Simulation summary

- CH3CH2OH* dissociation to CH3CHOH* + H* on CH2CHCHCH2/Ru(0001) with 2.0 CH2CHCHCH2 species/nm², 1.02 nm² surface supercell: r2SCAN+rVV10//rev-vdW-DF2 (remark: not checked against measurements) ΔE of reaction with adsorbates at infinite separation -0.30 eV
- unfunctionalized RuO2(110), ordered monolayer of the phosphonic acid C18H39O3P (R-PO(OH)2 → RPO3H* + H*, R = octadecyl, H* on a surface anion), areal density 2.55 nm⁻², 1-molecule supercell: BEEF-vdW on rev-vdW-DF2 geometries (remark: not checked against measurements; r2SCAN+rVV10's magnetism here may be an artefact; without spin, though the layer may be magnetic) per-molecule reaction energy ΔEr (from the uncoated surface and gaseous reactant, ΔEr < 0 favorable) -4.13 eV
- an N vacancy near the interface of Si3N4 on GaN(1-100), 5.2 Å into the amorphous Si3N4 from interface 2, at a site bonded to 3 Si, Fermi level at the VBM of GaN, against N2 molecules: HSE06 (remark: one site in one model; its rebonding leaves an atom further out short of a bond; not checked against measurements) defect formation energy in charge state +3 -5.92 eV, defect formation energy in charge state +2 -3.12 eV
- a bilayer of GaSe-type Ga2SSe (Se-Ga-Ga-S from the bottom) on PtSe2 in AbC AbbA stacking, sites lettered from the bottom, anions in capitals, strained to a common lattice: LDA (remark: not checked against measurements) spacing of the atomic planes bounding the van der Waals gap 2.876 angstrom, Δφ (electrostatic potential in vacuum, above minus below) 40.8 mV, interlayer shear mode of rigid layers 18.2 cm^-1, rigid-layer breathing mode frequency 23.9 cm^-1
- [CaBr(H2O)6]⁺ in aqueous solution, monocapped octahedron, 2S+1 = 1: B3LYP-D4/C-PCM with no outer waters bond distance between Ca and Br 3.067 angstrom, shortest Ca–OH2 bond length 2.402 angstrom, largest Ca–Ow bond distance 2.426 angstrom
- gaseous Cu(acac)(PF3), name: (acetylacetonato)(trifluorophosphine)copper: G0W0@ωB97X-D3(BJ)//ωB97X-D3(BJ) (remark: not checked against measurements) electron binding energy of occupied level 13, numbered downward from the highest with degenerate levels taken together 14.2 eV, electron binding energy of occupied level 14, numbered downward from the highest with degenerate levels taken together 14.4 eV, electron binding energy of occupied level 15, numbered downward from the highest with degenerate levels taken together 14.9 eV, electron binding energy of occupied level 16, numbered downward from the highest with degenerate levels taken together 16.0 eV, electron binding energy of occupied level 17, numbered downward from the highest with degenerate levels taken together 16.2 eV, electron binding energy of occupied level 18, numbered downward from the highest with degenerate levels taken together 16.3 eV
- In_Ta in a-TaB2, averaged over the different sites: r2SCAN (remark: not checked against measurements; a learned potential made the glass; some hops end in hardly any well; only 2 sites gave a value; sites were chosen for an easy hop of the host's atom) migration barrier into a neighboring Ta vacancy 0.67 eV, Q − Q_self for the vacancy hop, with Ta as the self-diffusing atom (barrier difference less binding) -1.93 eV
- amorphous Ta2O5 with a surface OH concentration of 4.7 per nm², reaction O-H* + O-Ta(NMe2)4* → (O)2Ta(NMe2)3* + HNMe2 (later ligand exchange; following O-H* + Ta(NMe2)5 → O-Ta(NMe2)4* + HNMe2; the grafted Ta is bonded to one O and one OH of the surface), surface cell area 1.27 nm²: r2SCAN+rVV10 (remark: this method missed its lab check on barriers; one patch of a glass that a learned potential made) Ea from the start of the path 0.00 eV, reverse activation energy from the adsorbed products 0.89 eV, overall activation energy, largest rise from any state to a later one, with desorption included 1.13 eV
- aqueous reaction HF + H7FO12Si8 (SMILES F[Si]12O[SiH]3O[SiH]4O[SiH]5O[SiH](O3)O[SiH](O[SiH](O5)O[SiH](O4)O1)O2) → H8F2O12Si8 (SMILES O[SiH]1O[SiH]2O[SiH]3O[SiH](O1)O[SiH]1O[SiH](O3)O[SiH](O2)O[Si](F)(F)O1), purely implicit solvation in pure water, undissociated molecules at 1 M: ωB97M-V/SMD//B3LYP-D4 (remark: checked against only a few measurements; the continuum hydrates HF too weakly) Gibbs free energy of reaction at 25 °C 0.3 kJ mol⁻¹, electronic energy change of the reaction -32.9 kJ mol⁻¹
- hydroxylated α-Al2O3(0001) with 15.3 bridging OH/nm², reaction O-H* + O-SiH(NMe2)2* → (O)2SiH(NMe2)* + HNMe2 (later ligand exchange; following O-H* + SiH(NMe2)3 → O-SiH(NMe2)2* + HNMe2; the grafted Si is bonded to one O of the surface), surface cell area 1.37 nm²: r2SCAN+rVV10 (remark: other bonds change too) Si-O bond length of the newly formed bond in the product 1.65 angstrom
- intermediate IM2 in the Ge-Si bond-breaking reaction of NH2O⁻(aq) with the SiGe model cluster GeH2(OH)-SiH3, 3 further explicit waters, etchant at 1 mol/L, associative path; at this point: with the bond broken and a new group on the center: B3LYP-D4/C-PCM Ge–Si distance to the leaving group 4.393 angstrom
- low-cristobalite SiO2 (101) facet carrying trimethylsilyloxy groups at 2.4/nm² and OH at 2.4/nm², intact adsorbed benzaldehyde, adsorbed at an areal density of 0.61/nm²: r2SCAN on r2SCAN+rVV10 geometries (remark: one of several forms of this termination; at best metastable, as a reacted form is lower) ΔE_vac relative to the adsorbate-free surface -0.42 eV
- intermetallic RhAl (space group Pm-3m, cubic), Li impurity, chemical-potential range limited by precipitation of the pure elements or by vacancies forming spontaneously, without other compounds as competing phases: PBEsol on r2SCAN geometries (remark: the same calculation in r2SCAN missed its lab check; this route is in doubt) equilibrium activation energy Q for diffusion via Rh vacancies in the Rh-rich limit, measured from its lowest-energy site 8.65 eV, activation energy for Rh-vacancy-mediated diffusion at equilibrium under Al-rich conditions, referenced to the most stable site 3.45 eV
- InGaZnO4 (R3m) with Re on 11.1% of the Zn sites (1.4×10²¹ cm⁻³), crystal with Ga and Zn in separate layers, periodic array of neutral dopants, at the undoped r2SCAN lattice, site symmetry 1, no spin-orbit coupling: LAK on r2SCAN geometries (remark: not checked against measurements; another form is close in energy, and other methods may prefer it) change in energy on doping of the lowest component of the split majority-spin conduction band edge -0.457 eV, lowest majority-spin CBM sublevel spectral weight 46 %, ΔE on doping (2nd-lowest sublevel of the split CB edge, majority spin) 0.283 eV, majority-spin spectral weight of the second-lowest level of the split bottom of the conduction band 52 %
- the reaction Ir(hfac)(CO)2(g) + 2 HCOOH(g) → Ir(s) + CF3CHO(g) + 7 CO(g) + 1/2 H2(g) + 3 HF(g), hfac: hexafluoroacetylacetonate: ωB97M-V with measured sublimation enthalpies (remark: this method missed its lab check) ΔH(298 K) of reaction 3.07 eV
- intermetallic CaNiIn4 (space group Cmcm, orthorhombic): LAK (remark: not checked against measurements) areal ballistic conductance for transport normal to the (001) plane 0.443 ×10¹⁵ S/m², areal ballistic conductance for transport normal to the (100) plane 0.545 ×10¹⁵ S/m², areal ballistic conductance for transport normal to the (010) plane 0.354 ×10¹⁵ S/m², areal ballistic conductance for transport normal to the (110) plane 0.538 ×10¹⁵ S/m², areal ballistic conductance for transport normal to the (101) plane 0.524 ×10¹⁵ S/m², areal ballistic conductance for transport normal to the (011) plane 0.446 ×10¹⁵ S/m²
- amorphous HfO2 with a surface OH density of 6.7 nm⁻², N atom (in C6H19AlN3; bonded to 2 C and Al) of reacted Al(NMe2)3 (turned into C6H19AlN3 (with H from the slab, on Hf and O)), adsorbed at an areal density of 0.84/nm²: HSE06 ΔSCF on r2SCAN+rVV10 geometries (remark: not checked against measurements; one small patch, and a learned potential made the glass; other products may be lower) N 1s binding energy shift relative to N bonded to 2 C and Al in gas-phase Al(NMe2)3 -0.17 eV
- amorphous In-Ga oxide (In:Ga = 1:2), O atom (bonded to 2 In and 1 Ga at 1.82 to 2.10 Å), defect-free, quenched sample 8: r2SCAN (remark: such values missed their lab check; a learned potential made the glass) C_Q (e²qQ/h) of ¹⁷O 5.69 MHz, ηQ 0.26
- HCl/Si(111)-(2×2) (adatoms plus rest atoms) at 5.9 HCl nm⁻², from the clean surface, surface unit cell of 1.53 nm²: r2SCAN+rVV10 (remark: a rebuilt layer, which a real surface needn't reach; from a provisional projection) mean H-Si ICOHP for added hydrogen bonded to 1 Si -6.06 eV, mean ICOBI per H–Si bond, added H with 1 Si neighbours 0.94
- Cu (space group Fm-3m, cubic), cobalt atoms randomly occupying copper lattice sites, defect-to-lattice-site ratio 12.0:100, initial spin moments aligned parallel: PBEsol (remark: from only two cells) closest Co···Co contact 2.34 angstrom, shortest Co–Cu distance 2.44 angstrom, closest Cu···Cu contact 2.47 angstrom
- O/Al(111) at a coverage of 7.3 atoms/nm², recoil ejection of O from the surface, 0.83 nm² slab at 0 K, outermost O launched along the outward normal, 3 bonds to substrate Al: r2SCAN mean O-Al bond length between it and the substrate before the kick 1.81 angstrom, Bader charge on the kicked O atom before the kick -1.73 e, average QTAIM charge of the Al atoms directly bonded to it before the impulse 1.52 e
- wurtzite AlN, H–Sc complex (H_i–Sc_Al), total spin moment of 0 μB in the +1 charge state and 1 μB in the 0 charge state, with a metastable structure in the +1 charge state: HISS (remark: one charge is never the lowest (negative U); such values missed their lab check) E_rel (q = +1, from the q = 0 geometry) 4.07 eV, E_rel (q = 0, from the q = +1 geometry) 1.45 eV
- pre-reaction complex of the gas-phase oxidative addition Ru(CH2CHCH2)2 + SiH2Cl2 → Ru(CH2CHCH2)2(SiH2Cl)Cl, spin-zero state: PBE0-D3(BJ)//ωB97X-D3(BJ) (remark: not checked against measurements) enthalpy relative to the separated reactants at 298 K -170.0 kJ mol⁻¹
- a-In-Zn-O (cation ratio In:Zn = 1:5), In atom (neighbours O at 2.13, 2.15, 2.17, 2.23, 2.32 and 2.36 Å; nearest metal Zn at 3.15 Å; 5.19 Å from the defect) at an O vacancy with one H 2.7 Å away (charge 0; as H on metal; the missing O was bonded to 1 In and 2 Zn; the metals nearest to the vacant site are In at 1.7 Å, Zn at 2.2 Å, Zn at 2.5 Å, Zn at 2.6 Å and Zn at 3.1 Å): LAK on r2SCAN geometries (remark: a learned potential made the glass; this form is never the stable one in HSE06) s-channel spin population in the atom's projector augmented-wave sphere -0.001 electrons, p-orbital spin population in the atom's PAW sphere 0.000 electrons, on-site d spin population (PAW sphere) 0.001 electrons